{"compound": "α-cristobalite SiO2(101) with 4.9 single silanols per nm²", "system": "C atom (in a molecule with no bond to the surface; bonded to 3 H and O; one of 3 alike) of intact adsorbed Si(nPr)(OMe)3, coverage 0.61 per nm²", "method": "r2SCAN+rVV10", "C-H bond distance [Å]": 1.09, "C-O bond distance [Å]": 1.44, "height above the topmost non-hydrogen atom of the adsorbate-free surface [Å]": 1.1}
{"compound": "hydroxylated (-111) surface of monoclinic HfO2 (2.3 terminal OH/nm², 2.3 bridging OH/nm², 2.3 H2O/nm²)", "system": "C atom (bonded to H and 2 C, and to Hf of the surface) of intact adsorbed hexafluoroacetylacetone (enol), surface concentration Γ = 0.76 nm⁻²", "method": "r2SCAN+rVV10", "remark": "at best metastable, as a reacted form is lower; a bond of the surface opens", "C-H bond distance [Å]": 1.08, "shortest C–C bond length [Å]": 1.38, "C-C bond length (max) [Å]": 1.51, "adsorbate–substrate bond distance d(C–Hf) [Å]": 2.57, "height above the topmost non-hydrogen atom of the adsorbate-free surface [Å]": 0.6}
{"compound": "hydroxylated alpha-phase Al2O3 (0001) with 15.3 × 10¹⁴ bridging OH groups per cm²", "system": "C atom (bonded to H, 2 C and La; one of 15 alike) of intact adsorbed LaCp3, surface concentration Γ = 0.73 nm⁻²", "method": "r2SCAN+rVV10", "C-H bond distance [Å]": 1.08, "internuclear distance of the carbon-carbon bond [Å]": 1.41, "C-La bond distance [Å]": 2.85, "height above the topmost non-hydrogen atom of the adsorbate-free surface [Å]": 4.3}